First-principles data

Compound & System & Method & Xe–F separation [Å] \\
\hline
gaseous XeF & name: xenon monofluoride & ωB97X-D3(BJ) & 2.379 \\